PET-OMAD-S (machine-learned potential) predicts that B<sub>2</sub>NP in Pmn2<sub>1</sub> has a K<sub>0</sub> of 220 GPa.
PET-MAD-S 1.6 (machine-learned potential) predicts that CsRbTe in P4/nmm has a K<sub>0</sub> of 12 GPa.
MACE-MPA-0 (machine-learned potential) gives Mg<sub>5</sub>CdZn<sub>2</sub>O<sub>8</sub> in P4/mmm a K<sub>0</sub> of 146 GPa.
HSE06 gives TaPt2 in I4/mmm a K<sub>0</sub> of 276 GPa.